Crystal, System, Theory, Remark, Result
"Si(100)-(2×1), with one H on each dimer atom", "reaction Si-H* + SiMe3(OMe) → Si-SiMe3* + MeOH (ligand exchange on a hydrogen-ended surface), 1.18 nm² cell", ωB97M-V//r2SCAN+rVV10 with a CCSD(T) cluster correction, not checked against measurements, "activation barrier (from the adsorbed state) 2.11 eV; transition-state energy (relative to the separated reactants) 1.69 eV; reverse barrier (from the adsorbed products) 1.38 eV; overall barrier (largest rise from any state to a later one, desorption included) 2.11 eV"
"model SiOCH: methylated a-SiO2, 2.8 Si-CH3 nm⁻², 1.4 OH nm⁻²", "reaction O-H* + HBpin → O-B(pin)* + H2 (HBpin = pinacolborane), 1.45 nm² cell", ωB97M-V//r2SCAN+rVV10, r2SCAN+rVV10 missed its lab check on barriers; one patch of a glass that a learned potential made; the slab may have a lower form, activation barrier (from the adsorbed state) 1.87 eV; transition-state energy (relative to the separated reactants) 1.04 eV